Calculated properties

- sinoite (Si$_{2}$ON$_{2}$), chlorine replacing oxygen ($\mathrm{Cl_{O}}$): DD-RSH-CAM (remark: this charge state isn't settled) nearest-neighbour distance d$_{NN}$ of Cl (neighbour: Si), charge -2 2.40 Å, distance of the Cl atom from the lattice site, charge -2 1.94 Å, nearest-neighbour distance d$_{NN}$ of Cl (neighbour: Si), charge -3 2.44 Å, distance of the Cl atom from the lattice site, charge -3 1.97 Å
- diamond cubic Si, chlorine interstitial defect ($\mathrm{Cl_{i}}$): HSE06 hybrid DFT nearest-neighbour distance d$_{NN}$ of Cl (neighbour: Si), charge +1 2.10 Å